| Compound | Space group | Case | Functional | Theoretical band gap Eg [eV] |
|---|---|---|---|---|
| AgCu₃S₂ | R-3m | on the lattice of NaCu3S2 | HSE06 | 0.0 |